Calculated properties

CuLiNa2Se2 (P-6m2) by PET-OMat-S (machine-learned potential) → formation energy -0.86 eV/atom